## amorphous multicomponent oxide with In, Ga and Zn cations in a mole ratio of 2:3:1, O atom (neighbours Ga at 1.84 Å (which has 4 O), Ga at 1.86 Å (4 O), Ga at 2.00 Å (4 O); 3.69 Å from the defect) at interstitial H (charge -1; as H on metal; nearest metals Ga at 1.7 Å, Zn at 1.8 Å, Ga at 2.7 Å, Ga at 3.1 Å and In at 3.2 Å)
r²SCAN ΔSCF results
remark: not checked against measurements; a learned potential made the glass; usually not the lowest form at this charge; without the cell's charged background, about 0.2 eV higher per unit of positive charge
core-electron binding energy shift ΔCEBE of O 1s from the O mean in the defect-free film: 0.55 eV

## orthorhombic Ta₂Bi₂SrO₉ (space group Cmc2₁), Ir at the Ta position
r²SCAN with HSE06 band edges results
remark: spin-orbit coupling matters here, and is left out; less sure for a partly filled d or f shell; the carriers may be the host's own; a charge may not be stable; the host's gap is unsure
trap level E_t − E_v (+2/+3): 0.65 eV
trap depth E_c − E_t (+2/+3): 3.11 eV

## monoclinic ZrO2 (space group P21/c), Nb on Zr's site next to interstitial O, charge 0, spin 1/2, about C1 symmetry, nucleus: Nb with 7 O at 1.92 to 2.39 Å, part of the defect, 3.72 Å from the atom with the most spin
HSE06 results
remark: transition-metal guests' couplings missed their lab check; this charge is never the stable one
⁹³Nb Fermi contact hyperfine coupling a_iso: -0.04 MHz
dipolar ⁹³Nb hyperfine coupling T (A∥ = A_iso + 2T): 0.33 MHz

## ferroelectric orthorhombic HfO₂, O vacancy neighboring Si at the Hf position, charge -1, spin 1/2, on the O site with 3 Hf at a mean 2.10 Å, about C1 symmetry, nucleus: O with 1 Si at 1.75 Å and 2 Hf at 2.08 to 2.24 Å, 1.75 Å from the atom with the most spin
DD-PBE0 on HSE06 geometries results
remark: the electron may be partly the host's own; the sign means little, as η is near 1
oxygen-17 quadrupole coupling constant (QCC): -2.92 MHz

## elementary step SiCl₄(ads) → SiCl₃(ads) + Cl(ads) on CsCl-structured RuSi(110) terminated by both Ru and Si, at a trimethylenemethane precoverage of 2.1 nm⁻², 0.97 nm² cell, tmm: trimethylenemethane
harmonic transition-state theory on r²SCAN+rVV10//rev-vdW-DF2 results
remark: the same calculation in rev-vdW-DF2 missed its lab check on clean surfaces' barriers; may be too fast, as any rise to the separated fragments isn't counted; DFT didn't follow the whole path
lg(k_fwd/s⁻¹) at 200 °C: 4.4
lg(k_fwd/s⁻¹) at 300 °C: 5.8
lg(k_fwd/s⁻¹) at 400 °C: 6.8
log₁₀ of the reaction probability per gas-surface collision at 300 °C, without blocking by the layer: -5.9

## TiSi (space group Pnma), Ru diffusion by exchange with a vacancy, substituting for Ti, with an Ti vacancy partner, cell setting b < c < a
PBEsol on r²SCAN geometries results
remark: the same calculation in r2SCAN missed its lab check
diffusion activation energy at constant vacancy concentration: 2.82 eV

## heavily Te-doped GaAlAs₂ (P-4m2) with 1.56% substitution on the As sublattice (3.4×10²⁰ cm⁻³), ordered alloy, periodically repeated neutral dopants, lattice constants fixed at the undoped r2SCAN values, no SOC
LAK on r²SCAN geometries results
remark: the same calculation in HSE06 missed its lab check
calculated band gap change of the undoped host at the same electron concentration in a jellium background: -0.002 eV

## gas-phase formation of Pt(CH₂CHCH₂)(CH₃) and Ga(CH₂CHCH₂)(CH₃)₂ from Pt(CH₂CHCH₂)₂ and Ga(CH₃)₃ via ligand exchange
r²SCAN-D4//ωB97X-D3(BJ) results
remark: not checked against measurements; the saddle lies below the separated products; a lower saddle may exist
enthalpy of the singlet transition state relative to the separated reactants at 298 K: 32.7 kJ/mol